Compound  Case  Functional  d(Si–Si) at the TS (bond formed) [Å]  Distance between Si and H at the transition state, the shorter of two bonds the reaction forms [Å]  TS bond distance Si-H, longer of the two bonds formed in the reaction [Å]  d(Si–Si) at the TS (bond cleaved) [Å]  Transition-state interatomic distance of the Si–H bond broken in the reaction, smaller of two values [Å]  R(Si-H) in the transition-state geometry, longer of the two bonds broken [Å]
H-covered Si(110)  reaction Si3H8(g) + H* → Si2H5* + SiH4(g) (exchange with a surface group; the molecule's Si atom gives one of its own H atoms to the leaving group, and takes the surface's) at a surface Si atom, 1.25 nm² cell  r2SCAN+rVV10  3.19  1.57  2.15  2.91  1.53  1.75